Calculated properties

Calculations on the reaction 5 MoCl5(g) + 37/4 SiH2Cl2(g) → Mo5Si3(s) + 25/4 SiCl4(g) + 37/2 HCl(g) with CCSD(T) with measured sublimation enthalpies and rev-vdW-DF2's formation energy of the solid yield a reaction enthalpy ΔH at T = 298 K of -14.04 eV.
Calculations on the reaction 2 Co(tmeda)Cl2(g) + SiCl4(g) + 4 H2(g) → Co2Si(s) + 2 tmeda(g) + 8 HCl(g) (tmeda: tetramethylethylenediamine) with ωB97M-V with measured sublimation enthalpies and rev-vdW-DF2's formation energy of the solid (remark: this method missed its lab check) yield a reaction enthalpy ΔH at T = 298 K of 4.34 eV.
Calculations on the reaction ScCp3(g) + 1/2 Si2Cl6(g) + 3 H2(g) → ScSi(s) + 3 CpH(g) + 3 HCl(g) with ωB97M-V with measured sublimation enthalpies and rev-vdW-DF2's formation energy of the solid (remark: this method missed its lab check) yield a reaction enthalpy ΔH at T = 298 K of 3.78 eV.
With ωB97M-V with measured sublimation enthalpies and rev-vdW-DF2's formation energy of the solid, we obtain for the reaction MoCl4(gas) + 10 SiH2Cl2(gas) ⟶ MoSi2(solid) + 8 SiHCl3(gas) + 6 H2(gas) (remark: this method missed its lab check) a reaction enthalpy ΔH at T = 298 K of -5.84 eV.